DFT results

Ti2MoWGe4Si4 (C222) was studied in r²SCAN, where its mean separation ⟨d⟩ between molybdenum and its 10 closest neighbors equals 2.715 angstrom.
NbMoNi4Si6 (Pm) was studied in r²SCAN, where its mean separation ⟨d⟩ between molybdenum and its 10 closest neighbors equals 2.635 angstrom and its mean separation ⟨d⟩ between niobium and its 10 closest neighbors equals 2.654 angstrom.